* α-cristobalite SiO2(101) with 4.9 single silanols per nm², reaction O-SnCl* + Sb(SiMe3)3 → O-Sn(Sb(SiMe3)2)* + SiMe3Cl (ligand swap with a co-reactant; following O-H* + SnCl2 → O-SnCl* + HCl; the grafted Sn is bonded to one O and one OH of the surface), 1.63 nm² cell: r2SCAN+rVV10 interatomic distance of the newly created Sn-Sb bond in the reaction product 2.84 angstrom